First-principles data

We ran r2SCAN+rVV10 on Mn4Fe3Sb3 (space group P-3m1) and found that its calculated density is 7.39 g/cm³, its energy above the convex hull of competing phases is 107 meV/atom, its atomization energy per atom is 3.74 eV atom⁻¹ and its total density of states (TDOS) at E$_F$ is 0.42 per eV per atom. When monoclinic PtAlCrSe$_4$ (space group P2/m, no. 10) is calculated with r2SCAN+rVV10, the calculated density is 6.42 g/cm³, the energy above the convex hull of competing phases is 56 meV/atom, the atomization energy per atom is 4.22 eV atom⁻¹ and the total density of states (TDOS) at E$_F$ is 0.17 per eV per atom.